Within r²SCAN+rVV10, BiLa₆As₅ [C2/m] is found to have a lightness (L*) of 64, a CIELAB a* of 3, a CIELAB b* (+ yellow, − blue) of -3 and a C*ab of 4.
AlPtCu₂ [F4̄3m] was studied in DFT-r2SCAN, where its lightness (L*) equals 82, its CIELAB a* equals 1, its CIELAB b* (+ yellow, − blue) equals 11 and its C*ab equals 11.